Computed values

CaMo<sub>2</sub>O<sub>4</sub> (Cmcm, orthorhombic), neutral calcium-site vacancy, 42-site supercell
functional: OFR2
mean density of states in a window of roughly ±0.4 eV centred on E<sub>F</sub>: 0.291 states/eV per atom

Y<sub>2</sub>Pt<sub>5</sub>Cu<sub>5</sub> (Pmmm, orthorhombic), neutral platinum antisite on the yttrium site (6-fold site), 24-site supercell
functional: r²SCAN
mean density of states in a window of roughly ±0.4 eV centred on E<sub>F</sub>: 0.485 states/eV per atom

ordered GaP<sub>0.5</sub>As<sub>0.5</sub> (P4/mmm, tetragonal)
functional: HSE06
mean density of states in a window of roughly ±0.4 eV centred on E<sub>F</sub>: 0.391 states/eV per atom

HfTi<sub>3</sub>Al<sub>2</sub>C<sub>2</sub> (P3m1, trigonal), niobium at the titanium position (site 3 of 3), 1-in-12 replacement
functional: r²SCAN
mean density of states in a window of roughly ±0.4 eV centred on E<sub>F</sub>: 0.348 states/eV per atom